Computed values

Compound; Case; Functional; Remark; Quadrupole coupling C_Q of ¹⁷O [MHz]
a-InGaZnO4 (cooling rate 3 K/ps); "O atom (bonded to 2 In and 2 Zn; 3.66 Å from the defect) at interstitial H (charge -1; as a hydroxyl; nearest metals Zn at 2.5 Å, Zn at 2.6 Å, Ga at 2.7 Å, Zn at 2.8 Å and Ga at 3.2 Å)"; HSE06 on r²SCAN geometries; "such values missed their lab check; a learned potential made the glass; metals trap two of the electrons, and in HSE06 such forms are almost never as stable as charge +1; includes a lasting rearrangement of the glass"; 3.22